Calculated properties

When an unsupported w-AlN(101̄0) film (P6_3mc, 6 cation layers) (2×1 slab, coverage of 2 H₂O per 31 Å² on each face) is calculated with PBEsol on r2SCAN+rVV10 geometries (remark: not checked against measurements), the formation energy from bulk wurtzite (P63mc) and free H₂O molecules at 0 K is -138.9 meV per cation.
We ran LDA on r2SCAN+rVV10 geometries on a free-standing (10-10) film of 6 cation layers cut from wurtzite (P63mc) ZnO (2×1 cell, with 3 H2O taken up on each face per 34 Å² cell) (remark: not checked against measurements) and found that its formation energy from bulk wurtzite (P63mc) and free H₂O molecules at 0 K is -170.0 meV per cation.